Calculations on the Hf-Pt compound HfPt3 (space group No. 221) (constrained to the CrPt3 lattice) with HSE12s yield a calculated band gap of 0.00 eV.
Calculations on PdNiSb4 (space group P4/mmm) with HSE06 yield a calculated band gap of 0.00 eV.
Calculations on LaYSbBi (space group No. 160) (uniaxially strained by -1% along [11-20]) with BEEF-vdW yield a calculated band gap of 0.00 eV.
With PBE0, we obtain for NaBeSb (sodium beryllium antimonide) (space group No. 129) a calculated band gap of 1.70 eV.